When ordered Cd0.75Zn0.25S (I-42m, tetragonal) is calculated with r2SCAN, averaged at 300 K, over all directions, the ⟨m_h*⟩ is 0.87 mₑ.

When ordered GeSe0.5S0.5 (Pmc2_1, orthorhombic) is calculated with r2SCAN, averaged at 300 K, over all directions, the ⟨m_h*⟩ is 0.63 mₑ.

We ran r2SCAN, averaged at 300 K, over all directions on GeSiBr (P-3m1, trigonal) and found that its ⟨m_h*⟩ is 0.53 mₑ.

We ran r2SCAN+rVV10, without spin-orbit coupling, averaged at 300 K, over all directions on CdGe2I6 (R-3, rhombohedral) and found that its ⟨m_h*⟩ is 1.52 mₑ.

We ran r2SCAN, averaged at 300 K, over all directions on NaHf(CN2)N (Cmme, orthorhombic) and found that its ⟨m_h*⟩ is 0.85 mₑ.

We ran r2SCAN+rVV10, averaged at 300 K on Hg3Cd5As4Br4 (Pmm2) and found that its ⟨m_h*⟩ is 0.55 mₑ.